With r2SCAN+rVV10, we obtain for PbTiO4 (I41md) a modulus of rigidity (G) of 62 GPa and a Young's modulus E of 169 GPa.

Calculations on HfPt5Si (hafnium platinum silicide) (P4/mmm) with r²SCAN yield an elongation of the equilibrium morphology of 1, an equilibrium crystal shape (ECS) flatness of 1.17, a mean surface energy of the equilibrium morphology of 1.95 J/m^2, a formation energy of a 5 nm nanoparticle of -0.788 eV atom⁻¹ and an ECS sphericity of 0.93.